formula  space group  theory  result
Ca2NCl  R-3m  Boltzmann equation in r2SCAN  share of the lattice thermal conductivity that is tunnelling between modes at 300 K by the Boltzmann equation in r2SCAN 2.07 %; ratio of the best direction's lattice thermal conductivity to the worst's at 300 K by the Boltzmann equation in r2SCAN 2.22; lattice thermal conductivity in its worst direction at 300 K by the Boltzmann equation in r2SCAN 4.06 W/(m K); mean width of the phonons, as a share of their frequency, at 300 K by the Boltzmann equation in r2SCAN 1.92 %; mean lattice thermal conductivity at 300 K by the Boltzmann equation in r2SCAN 7.36 W/(m K); mean lattice thermal conductivity in r2SCAN at 300 K in grains of 20 nm 4.16 W/(m K)
Ra2La2O5  Cmce, #64  HSE06 hybrid DFT  volume 18.1 Å³ per atom